formula	space group	system	functional	remark	result
densified amorphous SiO2	-	reaction Si-O + HF → Si-F + H-O of one molecule with one Si-O bond, at one 1.65 Å bond picked for a low transition state, with the attacked Si bonded to 4 O, and the leaving O to 2 Si at an angle of 123° to the bond	r2SCAN on r2SCAN+rVV10 geometries	barely checked against measurements; the glass is a bond-switching model; probably about 0.2 eV too low, to judge by coupled cluster on molecules	barrier height ΔE‡ relative to the infinitely separated molecule and glass 0.40 eV; energy barrier relative to the most stable pre-reaction complex at the bond 0.57 eV
bare Mo(110)	-	inhibitor layer of FC6H4NH2 (bound by FC6H4NH2 → C6H5NF* + ½ H2), 1.54 nm² cell	RPBE//r2SCAN+rVV10	r2SCAN+rVV10 missed its lab check on layers' densities and losses; the full layer is bonded otherwise than a lone molecule	saturation coverage θ<sub>sat</sub> (filled until no sites remain or further molecules gain over 2.0 eV less than the first) 3.3 molecules per nm²
gas-phase dissociative ionization e⁻ + BMe2(NHtBu) → BMe(NHtBu) + CH3⁺ + 2 e⁻	-	-	B2GP-PLYP-D3(BJ)//ωB97X-D3(BJ)	not checked against measurements	thermochemical onset at 0 K 13.98 eV
amorphous-phase AlF<sub>3</sub>	-	reaction Al* + 3 F* + 3 SiBr4(g) → Al vacancy + AlBr3(g) + 3 SiFBr3(g) at a top Al atom (originally bonded to 5 F), 1.39 nm² slab cell	ωB97M-V//r2SCAN+rVV10	r2SCAN+rVV10 missed its lab check on which materials etch; one site of one small amorphous model	overall ΔE per removed atom 3.25 eV
MgCl<sub>2</sub> on H-MoTe<sub>2</sub> (antiparallel heterobilayer, AbA BaC stacking)	-	stacking listed bottom to top, anions in uppercase, layers strained to a common in-plane lattice constant	rev-vdW-DF2 with spin-orbit coupling	not checked against measurements	computed band gap 0.94 eV
gaseous TiBr2	-	-	r2SCAN-D4//PBE0-D3(BJ)	-	relative energy of the broken-symmetry singlet (triplet = 0) 45.2 kJ mol⁻¹
beta-silicon nitride	-	complex formed by Mg substituting for Si and a H interstitial defect (Mg<sub>Si</sub>–H<sub>i</sub>), charge 0, spin 1/2, about Cs symmetry, nucleus: Si with 4 N at 1.71 to 1.73 Å, 1.73 Å from the atom with the most spin	hybrid DFT (HSE06)	the isotropic part lacks core polarization	weakest principal silicon-29 hyperfine coupling 25.7 MHz; ²⁹Si hyperfine parameter A<sub>2</sub> (principal values ordered by magnitude) 25.8 MHz; ²⁹Si A-tensor eigenvalue of greatest magnitude 26.9 MHz
surface reaction MoO<sub>2</sub>Br<sub>2</sub>* + Si* → MoO<sub>2</sub>Br* + SiBr* on the Si-terminated (112) surface of tetragonal MoSi<sub>2</sub>	-	-	harmonic transition-state theory on rev-vdW-DF2	this method missed its lab check on barriers	log₁₀(k<sub>1</sub>/s⁻¹), forward step, per site with θ = 1 for each adsorbed reactant, T = 200 °C 1.6; log₁₀(k<sub>1</sub>/s⁻¹), forward step, per site with θ = 1 for each adsorbed reactant, T = 300 °C 3.4; log₁₀(k<sub>1</sub>/s⁻¹), forward step, per site with θ = 1 for each adsorbed reactant, T = 400 °C 4.7
bare, unpassivated (100) MgO	-	C atom (in C3H9Si; bonded to 3 H and Si; one of 3 alike) of reacted SiMe3Cl (split into C3H9Si (on O) and Cl (on Mg)), adsorbate coverage of 0.71 per nm²	r2SCAN on r2SCAN+rVV10 geometries	other products may be lower	atoms-in-molecules (AIM) charge on C in the ground state -0.78 e; final-state Bader charge of C, including the core-hole charge -1.45 e; gain in QTAIM electron population of the adsorbate due to the core hole (exaggerates the charge transfer) 0.11; spread of initial-state C 1s binding-energy shifts over like sites (maximum minus minimum) 0.32 eV
alpha-alumina	#167	complex formed by C substituting for Al and an Al vacancy (C<sub>Al</sub>–V<sub>Al</sub>), charge -3, C3 symmetry, local vibrational mode: the highest of 2, 2-fold degenerate	DFT (r2SCAN)	-	fractional contribution of the defect's carbon atom to the kinetic energy of the mode 0.71; highest single-atom kinetic energy fraction of the mode among 3 O neighbors at 1.39 Å from the defect C atom 0.08; mode kinetic energy fraction on O at 1.39 Å from the defect C atom (2nd highest value among 3 such neighbors) 0.08; fraction of the mode's kinetic energy on an O atom 1.39 Å from the defect's C (3rd largest fraction among 3 such atoms) 0.08
CH<sub>3</sub>NH<sub>2</sub>* → CH<sub>2</sub>NH<sub>2</sub>* + H* on C49 TiSi<sub>2</sub>(021) (Si-terminated, a < c < b setting)	-	-	rev-vdW-DF2	-	C-H bond length in the transition state (breaking bond) 1.66 Å; absolute value of the transition-state imaginary frequency, frozen slab 857 1/cm; net adsorbate charge at the transition state from Bader analysis -0.70 e; ZPE difference between transition state and initial state -0.18 eV
gas-phase reaction SiCl3(CH2CH2CH3) + cyclo[NHSiH2NHSiH2] → SiCl2(CH2CH2CH3)(NHSiH2NHSiH2Cl)	-	second reactant: a molecular model of a silazane ring of two Si; surface modeled: silicon nitride	ωB97M-V//ωB97X-D3(BJ)	not checked against measurements; a structure keeps a stray imaginary mode	enthalpy of reaction at 298 K -122.7 kJ mol⁻¹; reaction free energy ΔG at 100 °C and 1 bar -62.3 kJ mol⁻¹; reaction free energy ΔG at 200 °C and 1 bar -44.7 kJ mol⁻¹; reaction free energy ΔG at 300 °C and 1 bar -26.9 kJ mol⁻¹; reaction free energy ΔG at 400 °C and 1 bar -9.1 kJ mol⁻¹
asymmetric 52.2° Σ75 (3 -4 0)/(2 -11 10) grain boundary of CsCl-type RuAl with interstitial oxygen	-	ML-potential energy ranking 66 of 127 (1 = lowest energy), solute loading 0.75 atoms per nm²	DFT (PBEsol)	not checked against measurements	segregation energy with the solute's ground-state site in bulk RuAl taken as zero (negative when bound) 0.15 eV
cyclo-CH(SiH<sub>2</sub>)CHCHCHCH adsorbed on the Co/Si-terminated CoSi<sub>2</sub>(110) surface	-	-	RPBE//rev-vdW-DF2	the same calculation in rev-vdW-DF2 missed its lab check	formation energy (gas-phase references: SiH<sub>4</sub>, CH<sub>4</sub>, H<sub>2</sub>) 6.06 eV
F on O's site in a stack of amorphous ZrO2 between TiN(001) electrodes with 5.2 more O per nm²	-	1.9 Å from the electrode's outer plane at interface 1, at a site bonded to 1 Ti + 2 Zr, 8.6×10¹³ per cm²	DFT (PBEsol)	one site in one model; not checked against measurements	formation energy at the metal gate Fermi level, chemical potentials from F<sub>2</sub> and O<sub>2</sub> molecules -0.34 eV
substitutional Hf on the W site next to S vacancy in freestanding 2H-WS<sub>2</sub> monolayer	-	-	r2SCAN+rVV10	not checked against measurements	binding energy (isolated defects minus complex) for neutral defects 0.12 eV
a vacancy of O at the 180° domain wall on (100) in polar orthorhombic (Pca21) HfO2	-	with the tetragonal pattern reversed and the polar layers in register, charge 0, defect at (0.25, 0.75, 0.25) of the non-polar parent's cell, 3-fold O site, one defect per 51 Å² of wall	PBEsol on r2SCAN+rVV10 geometries	not checked against measurements; the wall slides freely from some places	binding energy of the defect to the domain wall, positive for attraction 0.326 eV
neutral F loss channel in DEA to gaseous GaF<sub>3</sub>(C<sub>2</sub>H<sub>4</sub>) leaving GaF<sub>2</sub>(C<sub>2</sub>H<sub>4</sub>)⁻ as a loosely bound complex	-	-	CCSD(T)//ωB97X-D3(BJ)	not checked against measurements	thermochemical onset at 0 K 2.78 eV
gaseous Mo(CO)(CNMe)⁻	-	anion of: carbonyl(methyl isocyanide)molybdenum	ωB97M-V//ωB97X-D3(BJ)	-	lowest-energy spin multiplicity 2
gas-phase reaction SiH3(NMe2) → SiH2 + HNMe2	-	-	CCSD(T)//PBE0-D3(BJ)	not checked against measurements	reaction enthalpy at 298 K 271.5 kJ mol⁻¹
fluorinated wurtzite ZnO (10-10) surface with an F coverage of 11.9 nm⁻²	-	ligand transfer F* + SiCl(CH3)3 → Cl* + SiF(CH3)3, which hands Cl to a top Zn atom (originally bonded to 4 F and 1 O), 1.34 nm² slab cell	r2SCAN+rVV10	the surface is metastable, as it has a lower form	chlorine-zinc distance in the transition-state geometry, for the bond that forms 2.35 Å; silicon-fluorine distance in the transition-state geometry, for the bond that forms 1.96 Å; Si-Cl separation at the saddle point (bond broken in the reaction) 2.54 Å; F-Zn distance at the transition state, a bond that the reaction breaks, shorter of two 2.06 Å; F-Zn interatomic distance at the saddle point, longer of two bonds the reaction breaks 2.16 Å; lower limit of the imaginary vibrational frequency at the transition state 141 1/cm
bare TiN(100)	-	reaction HCOOH → CHO2* + H* (by C-H scission, on the surface's metal atoms), 1.16 nm² cell	rev-vdW-DF2//r2SCAN+rVV10	r2SCAN+rVV10 missed its lab check on barriers	activation energy from the adsorbed state 1.20 eV; energy of the transition state with respect to the separated reactants 0.20 eV
Si(001) surface with a 2×1 surface unit cell and Cl termination	-	reaction PH3(g) + Cl* → PH2* + HCl(g) (exchange with a surface group; the two bonds swap partners) at a surface Si atom, in-plane supercell area 2.36 nm²	HSE06-D3(BJ)//r2SCAN+rVV10	not checked against measurements	adsorption energy prior to reaction, negative for binding -0.17 eV; net reaction energy including product desorption, from separated reactants to separated products 0.34 eV; reaction energy excluding product desorption (separated reactants to adsorbed products) 0.59 eV
the reaction CH3C(CH)NC(CH3)(O)NC(CH2)CH2* → CH3C(CH)NC(CH3)O* + CH2C(CH2)N* on Cu(111)	-	-	r2SCAN+rVV10//rev-vdW-DF2	the same calculation in rev-vdW-DF2 missed its lab check	activation barrier relative to the adsorbed reactant 0.41 eV
a-InGaZnO (In:Ga:Zn = 1:3:2)	-	O atom (bonded to 1 In, 1 Ga and 1 Zn; 3.07 Å from the defect) at an O vacancy holding one H (charge -1; as H on metal; the missing O was bonded to 1 In and 2 Ga; nearest metals Ga at 1.5 Å, Ga at 1.7 Å, In at 2.7 Å, Zn at 3.1 Å and In at 3.5 Å)	LAK on r2SCAN geometries	such values missed their lab check; a learned potential made the glass; metals trap two of the electrons, and in HSE06 such forms are almost never as stable as charge +1	C_Q(¹⁷O) 4.87 MHz
single gas-phase pair of neutral W and Re atoms	-	lowest state found, V(r)/(Z_1Z_2e²/4πε_0r)	scalar-relativistic r2SCAN	not checked against measurements; lacks spin-orbit coupling, which matters here	screening function of the repulsive pair potential at 1.1 Å 0.00220; screening function of the repulsive pair potential at 1.2 Å 0.00142; screening function of the repulsive pair potential at 1.3 Å 0.000883; screening function of the repulsive pair potential at 1.4 Å 0.000522; screening function of the repulsive pair potential at 1.5 Å 0.000280; screening function of the repulsive pair potential at 1.6 Å 0.000122
gas-phase dissociative ionization e⁻ + TeCl(OMe) → TeCl + OCH3⁺ (rearranged) + 2 e⁻	-	-	ωB97M-V//ωB97X-D3(BJ)	not checked against measurements	thermochemical onset at 0 K 9.31 eV
non-crystalline Ta<sub>2</sub>O<sub>5</sub> with 4.7 surface OH groups per square nanometer	-	reaction HfCp(OMe)3 → Hf(C5H5)(OMe)2* + OMe* (HfCp(OMe)3 = (cyclopentadienyl)trimethoxohafnium), in-plane cell area 1.27 nm²	r2SCAN+rVV10	crowded by its periodic images; one patch of a glass that a learned potential made; the saddle may be that of another motion; the slab has a lower form	Hf–O separation at the saddle point for the bond that forms 2.08 Å; O–Ta separation at the saddle point for the bond that forms 1.89 Å; d<sub>TS</sub>(Hf–O) of the bond cleaved in the reaction 3.43 Å; lower limit of the transition-state imaginary frequency 23 1/cm
aqueous reaction Si(NH<sub>2</sub>)<sub>3</sub>-N(SiH<sub>3</sub>)<sub>2</sub> + H<sub>2</sub>PO<sub>4</sub>⁻ (Si–N scission, SiN_x cluster model)	-	explicit solvation by 3 further H2O, 1 mol dm⁻³ etchant, by an associative mechanism	LC-ωPBE-D3(BJ)/SMD//B3LYP-D4	this method missed its lab check	G(reactant complex) − G(separated reactants) at 25 °C 7.1 kJ mol⁻¹; activation free energy from the separated reactants to the first transition state (Si–O bond formation) at 25 °C 32.6 kJ mol⁻¹; Gibbs free energy at 25 °C of adduct intermediate Int1 referenced to the infinitely separated reactants -19.0 kJ mol⁻¹; ΔG(separated reactants → TS2) at 25 °C (H transfer) 5.7 kJ mol⁻¹; G<sub>rel</sub> of intermediate 2 (adduct, 25 °C, reference: reactants at infinite separation) 1.1 kJ mol⁻¹; ΔG(TS3, Si–N cleavage) vs. separated reactants at 25 °C 7.4 kJ mol⁻¹
gaseous TiMeF2⁻	-	triplet, anion of: difluoro(methyl)titanium	ωB97X-D3(BJ)	a ground state's spin is unsure	q<sub>Hirshfeld</sub>(Ti) 0.18 e; net Hirshfeld charge on the Me ligand -0.41 e; q<sub>Hirshfeld</sub> per F atom -0.38 e; Hirshfeld ρ<sub>s</sub>(Ti) 1.89; integrated Hirshfeld spin density on the methyl group 0.08; Hirshfeld spin population per F atom 0.01
half-Heusler CaAuBi	-	r²SCAN geometry	LAK + Boltzmann transport with a constant mean free path	the same calculation in r2SCAN missed its lab check; without dispersion, so weakly bound layers or chains may lie too far apart	apparent carrier concentration from the magnitude of the mean Hall coefficient at 295 K 0.0496 ×10²² cm⁻³; Hall mobility at 295 K normalized to a 1 nm mean free path 9.21 cm2/V·s
aqueous [Mn(OH)4(H2O)2]⁻	-	octahedral, quintet	ωB97M-V/SMD//B3LYP-D4 with 12 explicit outer waters	-	average total IAO charge on the outer-sphere water molecules -0.53 e